Calculated properties

V2FeGa in Ama2 was studied in PET-OMat-S (machine-learned potential), where its lowest zone-center optical phonon frequency (negative if imaginary) equals 122.2 1/cm.